formula & space group & functional & remark & energy of mixing from SrCaAg and SrCaMg in the C2/m structure [meV/atom] \\
\hline
Ag3MgCa4Sr4 & P1, No. 1 & DFT-r2SCAN & doubtful: the cell and its end members may not have kept one structure & 9.997 \\